Computed values

| Crystal | Space group | Theory | Incompressibility [GPa] |
|---|---|---|---|
| Sb<sub>3</sub>Se<sub>6</sub>Y | P2<sub>1</sub>/m, #11 | r2SCAN+rVV10 | 32 |